tetragonal BaCaZn (space group I4mm, no. 107) was studied in GGA-PBEsol, where its lowest optical-branch frequency at the BZ center (negative for an imaginary mode) equals 77.88 cm⁻¹. Within HSE, Pb at the Si position (Pb_{Si}) in triclinic Hf2ZnSi (space group P-1, no. 2) (site fraction 1/8) is found to have an electronic DOS in a window of about ±0.4 eV centered on the Fermi energy of 0.415 states/eV per atom. Within r2SCAN+SOC, the (1 0 0) facet of tetragonal CaZnPtGe2 (space group I-4m2, no. 119) (film thickness 4.2 Å) is found to have a work function Φ of 3.68 eV. cubic Te (space group Pm-3m, no. 221) was studied in r²SCAN, where its theoretical Eg equals 0.00 eV. When Te (P3121) is measured, the band gap is 0.32 eV (298 K). Within rev-vdW-DF2, trigonal TiTa6Nb2 (space group P-3m1, no. 164) is found to have an electronic DOS in a window of about ±0.2 eV centered on the Fermi energy of 1.395 states/eV per atom. Within HISS, the (1 0 0) facet of monoclinic Au6In2Sn (space group C2/m, no. 12) (film thickness 6.5 Å) is found to have a theoretical Eg of 0.00 eV. Within DFT-LDA, monoclinic BaCaN4 (space group C2, no. 5) is found to have a theoretical Eg of 0.00 eV. Within HSE03, the (1 0 0) facet of tetragonal BaSe2S (space group P-42_1m, no. 113) (film thickness 7.1 Å) is found to have an ionisation energy of 5.62 eV. Within HSE, trigonal BaSc2S3 (space group P-3m1, no. 164) is found to have an electronic DOS in a window of about ±0.4 eV centered on the Fermi energy of 0.376 states/eV per atom. Within GGA-PBEsol, a neutral Li interstitial in RaCo2F6 (space group P-31m) (27-atom cell) is found to have a total spin moment ms of the cell of 17 Bohr magnetons and a maximum local spin moment of 2.559 Bohr magnetons. The (11-20) facet of rhombohedral Sc4Au2AgGa (space group R-3m, no. 166) (film thickness 4.7 Å) was studied in GGA-PBEsol, where its theoretical Eg equals 0.00 eV. Within TASK, S at the Se position (S_{Se}) (site 2 of 2) in orthorhombic MgSe (space group Pmmn, no. 59) (8.33% S-doped) is found to have a theoretical maximum bandgap in the neighbourhood of the Fermi energy of 5.022 eV and a theoretical energy separation between the highest filled and lowest empty states of 5.022 eV. Measurements on undoped MgSe (zincblende, F-43m) find a band gap of 4.0 eV.